(100) orthorhombic InGaNSb surface (space group #31), 11.5 Å slab by r2SCAN => mean nearest-neighbor separation 2.147 Å, vertical distance between the film's topmost and bottommost nuclei 11.08 Å, minimum atomic pair distance r_min 1.840 Å
(110) tetragonal VWGeSi3 surface (space group #99), 6.8 Å slab by r2SCAN => mean nearest-neighbor separation 2.496 Å, vertical distance between the film's topmost and bottommost nuclei 4.998 Å, minimum atomic pair distance r_min 2.402 Å
(10-10) trigonal MgPd3Cu2 surface (space group #164), 11.1 Å slab by r2SCAN => mean nearest-neighbor separation 2.557 Å, vertical distance between the film's topmost and bottommost nuclei 9.678 Å, minimum atomic pair distance r_min 2.512 Å
LaYAgCu (space group F-43m), (110) surface, 7.6 Å film by r2SCAN => mean nearest-neighbor separation 3.002 Å, vertical distance between the film's topmost and bottommost nuclei 5.384 Å, minimum atomic pair distance r_min 2.831 Å
(100) tetragonal Zr4PtCu surface (space group #97), 13.3 Å slab by r2SCAN => mean nearest-neighbor separation 2.736 Å, vertical distance between the film's topmost and bottommost nuclei 11.59 Å, minimum atomic pair distance r_min 2.640 Å
(110) orthorhombic Sc2Ag2Al surface (space group #65), 4.2 Å slab by r2SCAN => mean nearest-neighbor separation 2.845 Å, vertical distance between the film's topmost and bottommost nuclei 2.932 Å, minimum atomic pair distance r_min 2.839 Å
La2Fe2O3S2 (space group I4/mmm), (100) surface, 3.9 Å film by PBEsol => mean nearest-neighbor separation 2.207 Å, vertical distance between the film's topmost and bottommost nuclei 4.331 Å, minimum atomic pair distance r_min 2.020 Å
(010) monoclinic In2MnNiO6 surface (space group #14), 5.3 Å slab by HSE06 => mean nearest-neighbor separation 1.913 Å, vertical distance between the film's topmost and bottommost nuclei 4.795 Å, minimum atomic pair distance r_min 1.781 Å
(100) orthorhombic ordered Si1.5Ge0.5C surface (space group #31), 4.7 Å slab by r2SCAN => mean nearest-neighbor separation 1.902 Å, vertical distance between the film's topmost and bottommost nuclei 3.184 Å, minimum atomic pair distance r_min 1.765 Å
(110) tetragonal Ti3NbFe2 surface (space group #123), 6.2 Å slab by r2SCAN => mean nearest-neighbor separation 2.502 Å, vertical distance between the film's topmost and bottommost nuclei 4.293 Å, minimum atomic pair distance r_min 2.361 Å
(100) monoclinic KAuBr3 surface (space group #12), 16.2 Å slab by r2SCAN => mean nearest-neighbor separation 2.624 Å, vertical distance between the film's topmost and bottommost nuclei 15.94 Å, minimum atomic pair distance r_min 2.424 Å
(110) cubic VCrFe2 surface (space group #216), 6.0 Å slab by PBEsol (remark: doubtful) => mean nearest-neighbor separation 2.363 Å, vertical distance between the film's topmost and bottommost nuclei 3.962 Å, minimum atomic pair distance r_min 2.314 Å